Within DFT (r2SCAN), LuNbS4 (P2/c) is found to have a volume per atom of 21 Å³/atom. K3La3S3TeSe2 (Cm) was studied in hybrid DFT (HSE06), where its calculated Eg equals 2.9 eV. LuAs2O4Cl (P4/mmm) was studied in DFT-PBEsol (remark: without LO-TO splitting), where its highest optical phonon frequency at Γ equals 567 cm^-1. Cd3In2GaSb3S3 (Cm) was studied in BEEF-vdW (remark: doubtful: it includes the strain energy of another functional's geometry), where its formation energy per atom equals -0.4 eV/atom. Within MACE-MPA-0+D3(BJ) (machine-learned potential), HfPt2O6 (P-31m) is found to have a compression modulus of 200 GPa. Within SevenNet-0 (machine-learned potential), YLaPdCu (F-43m) is found to have a lowest zone-center optical phonon frequency (negative if imaginary) of 32.99 cm^-1. Al2Se2S (Cm) was studied in PBEsol+D3(BJ), where its hole effective mass mh* harmonically averaged over directions equals 0.836 m0. Within r2SCAN+SOC, Y2Sc (Cmcm) (on the lattice of La2Sc) is found to have a D(E) averaged from about 0.4 eV below to about 0.4 eV above EF of 1.796 states/eV per atom. PdSi2 (Fm-3m) (at the lattice parameters of NiSi2) was studied in HSE12+SOC (remark: without LO-TO splitting), where its highest optical phonon frequency at Γ equals 407 cm^-1. ZrTa2W3 (P2/m) was studied in hybrid DFT (HSE06), where its calculated Eg equals 0.0 eV. Within DFT-PBEsol, InAl3N2As2 (Cm) is found to have a transverse acoustic velocity vT in polycrystalline form of 2.497 km s⁻¹ and a ΘD (elastic) of 327.9 K. V6AgNi (Pm-3) was studied in DFT-PBEsol, where its formation energy per atom equals 0.1 eV/atom.